## freestanding anatase (I41/amd) TiO2 (101) slab with 6 cation layers, p(2×1), clean surfaces, 2 Y on Ti sites plus 1 O vacancy per 39 Å², dopants one cation layer below the surface
r2SCAN+rVV10 results
remark: not checked against measurements
mean effective coordination number (ECoN) of Y: 5.55
mean Y–ligand bond length: 2.255 Å
average Bader charge on the yttrium atoms: 2.26 e
closest Y···Y contact distance: 3.49 Å
shortest Y–vacancy distance d(Y–V_O): 0.74 Å
avg. bond-vector change (far from dopants): 0.04 Å